r2SCAN on HSE06 geometries predicts that Hf on Si's site next to interstitial Li in alpha-quartz SiO2 (P3221) (charge 0, spin 1/2, about C2 symmetry, nucleus: O with 2 Si at 1.61 Å, 3.43 Å from the atom with the most spin, mean of 2 alike) (remark: this charge is never the stable one; in a test radical the isotropic part was over 25% off the all-electron value) has an a$_{iso}$(¹⁷O) of -26.6 MHz and a ¹⁷O anisotropic hfi parameter (A∥ − a)/2 of -1.29 MHz.

r2SCAN on HSE06 geometries predicts that Rh on Ge's site in rutile GeO2 (P42/mnm) (charge 0, spin 1/2, about D2h symmetry, nucleus: O with 3 Ge at 1.88 to 1.91 Å, 3.93 Å from the atom with the most spin, mean of 8 alike) (remark: in a test radical the isotropic part was over 25% off the all-electron value) has an a$_{iso}$(¹⁷O) of -0.80 MHz and a ¹⁷O anisotropic hfi parameter (A∥ − a)/2 of -0.73 MHz.

r2SCAN on HSE06 geometries gives Rh on Al's site in alpha-Al2O3 (R-3c) (charge +2, spin 1, about C1 symmetry, nucleus: O with 4 Al at 1.85 to 2.02 Å, 3.48 Å from the atom with the most spin, mean of 2 alike) (remark: in a test radical the isotropic part was over 25% off the all-electron value) an a$_{iso}$(¹⁷O) of -2.58 MHz and a ¹⁷O anisotropic hfi parameter (A∥ − a)/2 of -2.49 MHz.

r2SCAN on HSE06 geometries gives a F dopant on an O site paired with a Sc dopant on a Hf site in hafnium zirconate (HfZrO$_{4}$) (Pc) (polar orthorhombic phase, Hf and Zr in alternate (001) planes, charge +1, spin 1/2, on the O site with 2 Hf and 1 Zr at a mean 2.11 Å, about C1 symmetry, nucleus: O with 1 Hf at 2.02 Å, 1 Zr at 2.13 Å and 1 Sc at 2.14 Å, 2.78 Å from the atom with the most spin) (remark: a lower, rearranged state exists; in a test radical the isotropic part was over 25% off the all-electron value) an a$_{iso}$(¹⁷O) of -5.30 MHz and a ¹⁷O anisotropic hfi parameter (A∥ − a)/2 of -4.85 MHz.

r2SCAN on HSE06 geometries predicts that an Ag dopant on a Zn site paired with a Mg dopant on a Zn site in zinc monoxide (ZnO) (charge +1, spin 1, about C1 symmetry, nucleus: O with 3 Zn at 2.02 to 2.03 Å and 1 Ag at 2.13 Å, 2.13 Å from the atom with the most spin, mean of 2 alike) (remark: in a test radical the isotropic part was over 25% off the all-electron value) has an a$_{iso}$(¹⁷O) of -29.7 MHz and a ¹⁷O anisotropic hfi parameter (A∥ − a)/2 of -22.8 MHz.

r2SCAN on HSE06 geometries gives Li on Zr's site in monoclinic ZrO2 (P21/c) (charge -2, spin 1/2, about C1 symmetry, nucleus: O with 3 Zr at 2.05 to 2.20 Å, 2.72 Å from the atom with the most spin) (remark: this charge is never the stable one; in a test radical the isotropic part was over 25% off the all-electron value) an a$_{iso}$(¹⁷O) of -12.8 MHz and a ¹⁷O anisotropic hfi parameter (A∥ − a)/2 of -9.49 MHz.

HSE predicts that a Cr dopant on a Ti site in tetragonal strontium titanium trioxide (I4/mcm) (charge +1, spin 1/2, about C1 symmetry, nucleus: O with 1 Ti at 1.83 Å, 1 Cr at 2.11 Å and 4 Sr at 2.70 to 2.77 Å, 2.11 Å from the atom with the most spin) (remark: some of the distortion may be the host's own) has an a$_{iso}$(¹⁷O) of -1.15 MHz, a ¹⁷O anisotropic hfi parameter (A∥ − a)/2 of -1.67 MHz, a ¹⁷O C$_{Q}$ of -1.89 MHz, an EFG asymmetry (V$_{xx}$ − V$_{yy}$)/V$_{zz}$ of 0.26, a ∫(ρ↑ − ρ↓) dV over the atom's Voronoi cell of 0.008 electrons and a l = 1 component of the spin population in the atom's PAW sphere of 0.002 electrons.

HSE predicts that a Mg dopant on a Hf site paired with H in an interstitial position in polar orthorhombic hafnium(IV) oxide (Pca2$_{1}$) (charge 0, spin 1/2, about C1 symmetry, nucleus: O with 3 Hf at 2.05 to 2.15 Å, 2.76 Å from the atom with the most spin) (remark: this charge is never the stable one; the electron may be partly the host's own) has an a$_{iso}$(¹⁷O) of -5.63 MHz, a ¹⁷O anisotropic hfi parameter (A∥ − a)/2 of -4.45 MHz, a ¹⁷O C$_{Q}$ of 2.32 MHz, an EFG asymmetry (V$_{xx}$ − V$_{yy}$)/V$_{zz}$ of 0.68, a ∫(ρ↑ − ρ↓) dV over the atom's Voronoi cell of 0.023 electrons and a s-orbital spin population in the atom's PAW sphere of 0.001 electrons.

DD-PBE0 on HSE06 geometries gives a P dopant on a Si site paired with an Y dopant on a Hf site in zircon-type hafnium(IV) silicate (charge -1, spin 1/2, about C1 symmetry, nucleus: O with 1 P at 1.68 Å and 2 Hf at 2.08 to 2.19 Å, 1.68 Å from the atom with the most spin) (remark: this charge is never the stable one) an a$_{iso}$(¹⁷O) of -144 MHz, a ¹⁷O anisotropic hfi parameter (A∥ − a)/2 of -27.2 MHz, a ¹⁷O C$_{Q}$ of -4.04 MHz and a ∫(ρ↑ − ρ↓) dV over the atom's Voronoi cell of 0.169 electrons.

r2SCAN on HSE06 geometries predicts that a Sc dopant on a Mg site paired with a vacant Mg site in magnesium monoxide (MgO) (charge +1, spin 1, about C2v symmetry, nucleus: O with 6 Mg at 2.08 to 2.14 Å, 2.94 Å from the atom with the most spin, mean of 4 alike) (remark: HSE06, which gave the structure, may spread the hole too far; in a test radical the isotropic part was over 25% off the all-electron value) has an a$_{iso}$(¹⁷O) of -1.87 MHz and a ¹⁷O anisotropic hfi parameter (A∥ − a)/2 of -2.91 MHz.

PBEsol on HSE06 geometries gives a Cr dopant on a Ti site in rutile titanium(IV) oxide (charge +1, spin 1/2, about C1 symmetry, nucleus: O with 1 Cr at 1.90 Å and 2 Ti at 1.92 to 2.07 Å, 1.9 Å from the atom with the most spin) an a$_{iso}$(¹⁷O) of 2.58 MHz, a ¹⁷O anisotropic hfi parameter (A∥ − a)/2 of -5.51 MHz, a ¹⁷O C$_{Q}$ of -2.72 MHz and a ∫(ρ↑ − ρ↓) dV over the atom's Voronoi cell of 0.010 electrons.

r2SCAN on HSE06 geometries gives F on O's site next to a vacancy of O in hexagonal La2O3 (P-3m1) (charge -1, spin 1, on the O site with 6 La at a mean 2.73 Å and the O site with 4 La at a mean 2.39 Å, about Cs symmetry, nucleus: O with 4 La at 2.32 to 2.41 Å, 4.54 Å from the atom with the most spin, mean of 2 alike) (remark: in a test radical the isotropic part was over 25% off the all-electron value) an a$_{iso}$(¹⁷O) of -1.19 MHz and a ¹⁷O anisotropic hfi parameter (A∥ − a)/2 of -2.03 MHz.